Calculated properties

transition-state theory on r²SCAN+rVV10 predicts that the reaction Ti(NMe2)4 → C8H23N4Ti* + H* (by C-H scission; Ti(NMe2)4 = tetrakis(dimethylamido)titanium) on bare Ru(0001) (1.01 nm² cell, gas at 10 Pa) (remark: this method missed its lab check on sticking probabilities; crowded by its periodic images) has an activation energy of the reaction from the adsorbed state, from the local Arrhenius slope at 250 °C of 0.29 eV, a log10 of the prefactor of the reaction from the adsorbed state in s⁻¹ at 250 °C of 13.1, a common logarithm of the forward reaction rate coefficient (per second, from the adsorbed state) at 250 °C of 10.3, a log10 of the reverse rate constant in s⁻¹ at 250 °C of 3.4 and a log10 of the reaction probability per impingement at T = 250 °C of 0.0.
transition-state theory on rev-vdW-DF2//r²SCAN+rVV10 predicts that the reaction Hf(NMe2)4 → C8H23HfN4* + H* (by C-H scission; Hf(NMe2)4 = tetrakis(dimethylamido)hafnium) at a full inhibitor layer of (dimethylamino)trimethylsilane (bound by SiMe3(NMe2) → SiC5H14N* + ½ H2; 2.0 per nm²), less one molecule per cell, on bare W(110) (1.48 nm² cell, gas at 10 Pa) (remark: not checked against measurements; an unconfirmed saddle; with estimated vibrations) has an activation energy of the reaction from the adsorbed state, from the local Arrhenius slope at 250 °C of 0.30 eV, a common logarithm of the forward reaction rate coefficient (per second, from the adsorbed state) at 250 °C of 10.2, a log10 of the reverse rate constant in s⁻¹ at 250 °C of 5.6 and a log10 of the reaction probability per impingement at T = 250 °C of 0.0.
transition-state theory on r²SCAN+rVV10 gives the reaction [C2H3O2]* + MoF6 → F* + [C2H3O2]MoF5 at a full inhibitor layer of acetic acid (bound by AcOH + OH* → C2H3O2* + H2O; 3.4 per nm²), less one molecule per cell, on OH-terminated amorphous SiO2 (4.1 OH nm⁻²) (supercell area 1.45 nm², p_gas = 10 Pa) (remark: not checked against measurements; from a constrained structure, not a true saddle; one patch of a glass that a learned potential made; the slab has a lower form; with estimated vibrations) an activation energy of the reaction from the adsorbed state, from the local Arrhenius slope at 400 °C of 0.79 eV, a log10 of the prefactor of the reaction from the adsorbed state in s⁻¹ at 400 °C of 13.2, a common logarithm of the forward reaction rate coefficient (per second, from the adsorbed state) at 400 °C of 7.3, a log10 of the reverse rate constant in s⁻¹ at 400 °C of 1.9 and a log10 of the reaction probability per impingement at T = 400 °C of -6.9.
transition-state theory on r²SCAN+rVV10 predicts that the reaction SiMe2(NMe2)2 → C6H17N2Si* + H* (by C-H scission; SiMe2(NMe2)2 = bis(dimethylamino)dimethylsilane) on bare Mo(110) (1.12 nm² cell, gas at 10 Pa) (remark: this method missed its lab check on sticking probabilities; crowded by its periodic images; with estimated vibrations) has an activation energy of the reaction from the adsorbed state, from the local Arrhenius slope at 250 °C of 0.27 eV, a log10 of the prefactor of the reaction from the adsorbed state in s⁻¹ at 250 °C of 13.2 and a common logarithm of the forward reaction rate coefficient (per second, from the adsorbed state) at 250 °C of 10.6.
transition-state theory on r²SCAN+rVV10 gives the reaction [C5H9O2]* + Hf(NMe2)4 → NMe2* + [C5H9O2]Hf(NMe2)3* (Hf(NMe2)4 = tetrakis(dimethylamido)hafnium) at a full inhibitor layer of pivalic acid (bound by tBuCOOH + OH* → C5H9O2* + H2O; 3.3 per nm²) on OH-terminated amorphous HfO2 (6.7 OH nm⁻²) (supercell area 1.19 nm², p_gas = 10 Pa) (remark: not checked against measurements; a higher saddle may lie on the way; an unconfirmed saddle; one patch of a glass that a learned potential made; with estimated vibrations) an activation energy of the reaction from the adsorbed state, from the local Arrhenius slope at 250 °C of 1.91 eV, a log10 of the prefactor of the reaction from the adsorbed state in s⁻¹ at 250 °C of 7.5, a common logarithm of the forward reaction rate coefficient (per second, from the adsorbed state) at 250 °C of -10.9 and a log10(r_fwd / s⁻¹) per site at 250 °C, reverse reaction neglected of -20.8.
transition-state theory on ωB97M-V//r²SCAN+rVV10 gives the reaction Si-H* + aniline → Si-NHPh* + H2 on Si0.5Ge0.5(100)-(2×1) slab with one H adsorbed on each atom of the surface dimers (supercell area 1.22 nm², p_gas = 10 Pa) (remark: r2SCAN+rVV10 missed its lab check on sticking probabilities; one random arrangement of the alloy) an activation energy of the reaction from the adsorbed state, from the local Arrhenius slope at 250 °C of 1.67 eV, a common logarithm of the forward reaction rate coefficient (per second, from the adsorbed state) at 250 °C of -4.6, a log10 of the reverse rate constant in s⁻¹ at 250 °C of -7.7 and a log10 of the reaction probability per impingement at T = 250 °C of -17.1.
transition-state theory on rev-vdW-DF2//r²SCAN+rVV10 predicts that the reaction O-H* + Ru(dmbd)(CO)3 → O-Ru(CO)3(dmbd·H)* (Ru(dmbd)(CO)3 = tricarbonyl(2,3-dimethylbutadiene)ruthenium) on OH-terminated amorphous Ta2O5 (4.7 OH nm⁻²) (supercell area 1.27 nm², p_gas = 10 Pa) (remark: this method missed its lab check on sticking probabilities; a lower path may exist; one patch of a glass that a learned potential made; the slab has a lower form) has an activation energy of the reaction from the adsorbed state, from the local Arrhenius slope at 250 °C of 0.80 eV, a common logarithm of the forward reaction rate coefficient (per second, from the adsorbed state) at 250 °C of 4.2, a log10 of the reverse rate constant in s⁻¹ at 250 °C of 5.1 and a log10(r_fwd / s⁻¹) per site at 250 °C, reverse reaction neglected of -1.7.
transition-state theory on HSE06-D3(BJ)//r²SCAN+rVV10 gives the reaction MoCl5 → MoCl4* + Cl* at a full inhibitor layer of acetic acid (bound by AcOH + OH* → C2H3O2* + H2O; 5.7 per nm²), less one molecule per cell, on wz-CoO(0001) with 5.7 bridging OH nm⁻², as a model of the native oxide on cobalt (supercell area 1.40 nm², p_gas = 10 Pa) (remark: not checked against measurements; from a constrained structure, not a true saddle; its electronic state is in doubt; the rate leaves out the wait in a deeper state, so may be far too fast; the top may be a constrained point on the way into the layer; with estimated vibrations) an activation energy of the reaction from the adsorbed state, from the local Arrhenius slope at 400 °C of 0.53 eV, a common logarithm of the forward reaction rate coefficient (per second, from the adsorbed state) at 400 °C of 9.2 and a log10 of the reaction probability per impingement at T = 400 °C of -3.0.
transition-state theory on HSE06-D3(BJ)//r²SCAN+rVV10 gives the reaction Ru(EtCp)* + H2 → RuH(EtCp)* + H* (with that H on an atom that held the fragment) on β-Si3N4(0001) with 6.0 OH and 6.0 NH per nm², carrying the product of O-H* + Ru(EtCp)2 → O-Ru(EtCp)* + EtCpH (1.50 nm² cell, gas at 10 Pa) (remark: not checked against measurements; includes a rearrangement of the surface; the slab has a lower form) an activation energy of the reaction from the adsorbed state, from the local Arrhenius slope at 250 °C of 0.96 eV, a common logarithm of the forward reaction rate coefficient (per second, from the adsorbed state) at 250 °C of 3.4 and a log10(r_fwd / s⁻¹) per site at 250 °C, reverse reaction neglected of -2.8.
transition-state theory on ωB97M-V//r²SCAN+rVV10 gives the reaction O-H* + MoO2Br2 → O-MoO2Br* + HBr at a full inhibitor layer of acetic acid (bound by AcOH + OH* → C2H3O2* + H2O; 5.4 per nm²) on OH-terminated amorphous Al2O3 (7.2 OH nm⁻²) (supercell area 1.11 nm², p_gas = 10 Pa) (remark: not checked against measurements; one patch of a glass that a learned potential made; the reference layer relaxed to a lower form; the slab has a lower form; with estimated vibrations) an activation energy of the reaction from the adsorbed state, from the local Arrhenius slope at 400 °C of 1.98 eV, a common logarithm of the forward reaction rate coefficient (per second, from the adsorbed state) at 400 °C of -1.6 and a log10 of the reaction probability per impingement at T = 400 °C of -11.4.
transition-state theory on r²SCAN+rVV10 gives the reaction O-H* + MoCl5 → O-MoCl4* + HCl at a full inhibitor layer of butylphosphonic acid (bound by BuPO3H2 + OH* → PC4H10O3* + H2O; 5.6 per nm²), less one molecule per cell, on Cu2O(100) with 5.6 bridging OH per nm² (a model of copper's native oxide) (1.43 nm² cell, gas at 10 Pa) (remark: not checked against measurements; a higher saddle may lie on the way; a surface atom is drawn up, over an unknown barrier; an unconfirmed saddle; its electronic state is in doubt; the adsorbed precursor is ionized, so this holds only at about one per cell; the reference layer relaxed to a lower form; with estimated vibrations) an activation energy of the reaction from the adsorbed state, from the local Arrhenius slope at 400 °C of 1.12 eV, a log10 of the prefactor of the reaction from the adsorbed state in s⁻¹ at 400 °C of 11.3 and a common logarithm of the forward reaction rate coefficient (per second, from the adsorbed state) at 400 °C of 3.0.
transition-state theory on optB88-vdW//r²SCAN+rVV10 predicts that the reaction Ru(EtCp)2 → C14H17Ru* + H* (by C-H scission; Ru(EtCp)2 = bis(ethylcyclopentadienyl)ruthenium) at a full inhibitor layer of hexanethiol (bound by HexSH → C6H13S* + ½ H2; 6.1 per nm²), less one molecule per cell, on clean Cu(111) (supercell area 1.48 nm², p_gas = 10 Pa) (remark: not checked against measurements; a higher saddle may lie on the way; an unconfirmed saddle; the inhibitors move aside, over an unknown barrier; with estimated vibrations) has an activation energy of the reaction from the adsorbed state, from the local Arrhenius slope at 250 °C of 2.93 eV, a common logarithm of the forward reaction rate coefficient (per second, from the adsorbed state) at 250 °C of -14.3, a log10 of the reverse rate constant in s⁻¹ at 250 °C of 10.9 and a log10 of the reaction probability per impingement at T = 250 °C of -25.4.
transition-state theory on HSE06-D3(BJ)//r²SCAN+rVV10 predicts that the reaction O-H* + Ru(tmm)(CO)3 → O-Ru(CO)3(tmm·H)* (Ru(tmm)(CO)3 = tricarbonyl(trimethylenemethane)ruthenium) at a full inhibitor layer of butylphosphonic acid (bound by BuPO3H2 + OH* → PC4H10O3* + H2O; 1.4 per nm²) on amorphous WO3 with 4.1 OH per nm² (a model of tungsten's native oxide) (1.46 nm² cell, gas at 10 Pa) (remark: not checked against measurements; one patch of a glass that a learned potential made; with estimated vibrations) has an activation energy of the reaction from the adsorbed state, from the local Arrhenius slope at 250 °C of 0.65 eV, a common logarithm of the forward reaction rate coefficient (per second, from the adsorbed state) at 250 °C of 6.4, a log10 of the reverse rate constant in s⁻¹ at 250 °C of 4.7 and a log10(r_fwd / s⁻¹) per site at 250 °C, reverse reaction neglected of -0.1.
transition-state theory on HSE06-D3(BJ)//r²SCAN+rVV10 predicts that the reaction [C4H9O3P]H* + MoCl5 → [C4H9O3P]MoCl4* + HCl at a full inhibitor layer of butylphosphonic acid (bound by BuPO3H2 + OH* → PC4H10O3* + H2O; 3.4 per nm²), less one molecule per cell, on OH-terminated amorphous TiO2 (4.1 OH nm⁻²) (supercell area 1.46 nm², p_gas = 10 Pa) (remark: not checked against measurements; from a constrained structure, not a true saddle; one patch of a glass that a learned potential made; the products lie above the transition state; the reference layer relaxed to a lower form; with estimated vibrations) has an activation energy of the reaction from the adsorbed state, from the local Arrhenius slope at 400 °C of 0.63 eV, a common logarithm of the forward reaction rate coefficient (per second, from the adsorbed state) at 400 °C of 8.5 and a log10 of the reaction probability per impingement at T = 400 °C of -1.0.
transition-state theory on optB88-vdW//r²SCAN+rVV10 predicts that the reaction [C6H6N]* + Ru(C6H6)(chd) → [C6H6N]Ru(C6H6)* + chd (Ru(C6H6)(chd) = (benzene)(1,3-cyclohexadiene)ruthenium) at a full inhibitor layer of aniline (bound by aniline → C6H6N* + ½ H2; 4.5 per nm²) on bare TiN(100) surface (supercell area 1.78 nm², p_gas = 10 Pa) (remark: not checked against measurements; from a constrained structure, not a true saddle; with estimated vibrations) has an activation energy of the reaction from the adsorbed state, from the local Arrhenius slope at 250 °C of 5.47 eV, a common logarithm of the forward reaction rate coefficient (per second, from the adsorbed state) at 250 °C of -39.7 and a log10 of the reaction probability per impingement at T = 250 °C of -51.9.
transition-state theory on rev-vdW-DF2//r²SCAN+rVV10 predicts that the reaction O-H* + Hf(NMe2)4 → O-Hf(NMe2)3* + HNMe2 (Hf(NMe2)4 = tetrakis(dimethylamido)hafnium) at a full inhibitor layer of aniline (bound by aniline + OH* → C6H6N* + H2O; 4.3 per nm²), less one molecule per cell, on OH-terminated amorphous InGaZnO4 (6.9 OH nm⁻²) (supercell area 1.16 nm², p_gas = 10 Pa) (remark: not checked against measurements; one patch of a glass that a learned potential made; the slab has a lower form; with estimated vibrations) has an activation energy of the reaction from the adsorbed state, from the local Arrhenius slope at 250 °C of 0.97 eV, a common logarithm of the forward reaction rate coefficient (per second, from the adsorbed state) at 250 °C of -0.4, a log10 of the reverse rate constant in s⁻¹ at 250 °C of 7.5 and a log10 of the reaction probability per impingement at T = 250 °C of -12.9.
transition-state theory on HSE06-D3(BJ)//r²SCAN+rVV10 predicts that the reaction O-H* + Ru(EtCp)2 → O-Ru(EtCp)* + EtCpH (Ru(EtCp)2 = bis(ethylcyclopentadienyl)ruthenium) on hydroxylated m-ZrO2(-111) with 4.5 × 10¹⁴ bridging OH/cm² (supercell area 1.33 nm², p_gas = 10 Pa) (remark: r2SCAN+rVV10 missed its lab check on sticking probabilities) has an activation energy of the reaction from the adsorbed state, from the local Arrhenius slope at 250 °C of 2.03 eV, a common logarithm of the forward reaction rate coefficient (per second, from the adsorbed state) at 250 °C of -7.5, a log10 of the reverse rate constant in s⁻¹ at 250 °C of 8.4 and a log10 of the reaction probability per impingement at T = 250 °C of -13.8.
transition-state theory on r²SCAN+rVV10 predicts that the reaction Cl* + SiH4 → H* + SiH3Cl on Cl/Si(100)-(2×1) at one Cl per dimer atom (supercell area 1.18 nm², p_gas = 10 Pa) (remark: this method missed its lab check on sticking probabilities) has an activation energy of the reaction from the adsorbed state, from the local Arrhenius slope at 250 °C of 1.55 eV, a log10 of the prefactor of the reaction from the adsorbed state in s⁻¹ at 250 °C of 10.5, a common logarithm of the forward reaction rate coefficient (per second, from the adsorbed state) at 250 °C of -4.5, a log10 of the reverse rate constant in s⁻¹ at 250 °C of -0.5 and a log10 of the reaction probability per impingement at T = 250 °C of -17.3.
transition-state theory on optB88-vdW//r²SCAN+rVV10 gives the reaction H2 → H* + H* on clean (111) face of CoSi2 exposing a Si-Co-Si triple layer (supercell area 1.10 nm², p_gas = 10 Pa) (remark: r2SCAN+rVV10 missed its lab check on barriers) an activation energy of the reaction from the adsorbed state, from the local Arrhenius slope at 250 °C of 0.51 eV, a common logarithm of the forward reaction rate coefficient (per second, from the adsorbed state) at 250 °C of 6.2, a log10 of the reverse rate constant in s⁻¹ at 250 °C of 7.0 and a log10 of the reaction probability per impingement at T = 250 °C of -4.9.
transition-state theory on rev-vdW-DF2//r²SCAN+rVV10 predicts that the reaction Ru(tmm)(CO)3 → C7H5O3Ru* + H* (by C-H scission; Ru(tmm)(CO)3 = tricarbonyl(trimethylenemethane)ruthenium) at a full inhibitor layer of butanethiol (bound by BuSH → C4H9S* + ½ H2; 5.4 per nm²), less one molecule per cell, on clean Pt(111) (supercell area 1.67 nm², p_gas = 10 Pa) (remark: not checked against measurements; an unconfirmed saddle; with estimated vibrations) has an activation energy of the reaction from the adsorbed state, from the local Arrhenius slope at 250 °C of 1.33 eV, a common logarithm of the forward reaction rate coefficient (per second, from the adsorbed state) at 250 °C of -1.1, a log10 of the reverse rate constant in s⁻¹ at 250 °C of 9.2 and a log10 of the reaction probability per impingement at T = 250 °C of -14.8.
transition-state theory on optB88-vdW//r²SCAN+rVV10 gives the reaction BuSH → SBu* + H* (by S-H scission; BuSH = butanethiol) on bare TiC(100) (1.21 nm² cell, gas at 10 Pa) (remark: r2SCAN+rVV10 missed its lab check on sticking probabilities) an activation energy of the reaction from the adsorbed state, from the local Arrhenius slope at 250 °C of 0.26 eV, a common logarithm of the forward reaction rate coefficient (per second, from the adsorbed state) at 250 °C of 10.1, a log10 of the reverse rate constant in s⁻¹ at 250 °C of 6.0 and a log10(r_fwd / s⁻¹) per site at 250 °C, reverse reaction neglected of 4.4.
transition-state theory on rev-vdW-DF2//r²SCAN+rVV10 gives the reaction Hf(NMe2)4 → C8H23HfN4* + H* (by C-H scission; Hf(NMe2)4 = tetrakis(dimethylamido)hafnium) at a full inhibitor layer of trimethoxy(propyl)silane (bound by Si(nPr)(OMe)3 → SiC5H13O2* + CH3O*; 1.3 per nm²) on bare C54 TiSi2(001) surface (supercell area 1.57 nm², p_gas = 10 Pa) (remark: not checked against measurements; an unconfirmed saddle; the slab has a lower form; with estimated vibrations) an activation energy of the reaction from the adsorbed state, from the local Arrhenius slope at 250 °C of 0.90 eV, a common logarithm of the forward reaction rate coefficient (per second, from the adsorbed state) at 250 °C of -0.5, a log10 of the reverse rate constant in s⁻¹ at 250 °C of 10.4 and a log10 of the reaction probability per impingement at T = 250 °C of -14.2.
transition-state theory on rev-vdW-DF2//r²SCAN+rVV10 predicts that the reaction O-H* + Ru(tmm)(CO)3 → O-Ru(CO)3(tmm·H)* (Ru(tmm)(CO)3 = tricarbonyl(trimethylenemethane)ruthenium) at a full inhibitor layer of 3-hexyne (bound by hexyne + H* → C6H11*; 2.7 per nm²), less one molecule per cell, on a-MoO3 with 4.1 OH/nm² (Mo native oxide model) (supercell area 1.46 nm², p_gas = 10 Pa) (remark: not checked against measurements; a surface atom is drawn up, over an unknown barrier; an unconfirmed saddle; one patch of a glass that a learned potential made; with estimated vibrations) has an activation energy of the reaction from the adsorbed state, from the local Arrhenius slope at 250 °C of 1.57 eV, a common logarithm of the forward reaction rate coefficient (per second, from the adsorbed state) at 250 °C of -2.5, a log10 of the reverse rate constant in s⁻¹ at 250 °C of 1.9 and a log10(r_fwd / s⁻¹) per site at 250 °C, reverse reaction neglected of -10.1.
transition-state theory on optB88-vdW//r²SCAN+rVV10 gives the reaction O-H* + SiCl4 → O-SiCl3* + HCl on amorphous Si2N2O with 1.7 NH2, 3.4 OH and 3.4 NH per nm² (1.18 nm² cell, gas at 10 Pa) (remark: r2SCAN+rVV10 missed its lab check on sticking probabilities; its edge-sharing tetrahedra may be unusually reactive; one patch of a glass that a learned potential made; the slab has a lower form; with estimated vibrations) an activation energy of the reaction from the adsorbed state, from the local Arrhenius slope at 250 °C of 0.48 eV, a common logarithm of the forward reaction rate coefficient (per second, from the adsorbed state) at 250 °C of 6.5, a log10 of the reverse rate constant in s⁻¹ at 250 °C of 6.1 and a log10 of the reaction probability per impingement at T = 250 °C of -4.9.